Compound & Case & Theory & Remark & avg. tail tilt vs. surface normal [degrees] \\
\hline
bare Pt(111) substrate & ordered monolayer of the alcohol C8H18O (R-OH → RO* + ½ H2, R = octyl), areal density 4.28 nm⁻², 2-molecule supercell & rev-vdW-DF2 & this kind of calculation missed its lab check; such tilts were far too large & 40.5 \\
clean rutile SnO$_{2}$ (110) surface & ordered monolayer of the alcohol C18H38O (R-OH → RO* + H*, R = octadecyl, H* on a surface anion), areal density 3.11 nm⁻², 2-molecule supercell & rev-vdW-DF2 & this kind of calculation missed its lab check; sensitive to the slab's thickness; such tilts were far too large & 59 \\
clean TiN(100) surface & ordered monolayer of the alcohol C10H5F17O (R-OH → RO* + ½ H2, R = 1H,1H,2H,2H-perfluorodecyl), areal density 3.74 nm⁻², 2-molecule supercell & rev-vdW-DF2 & this kind of calculation missed its lab check; such tilts were far too large & 26.5 \\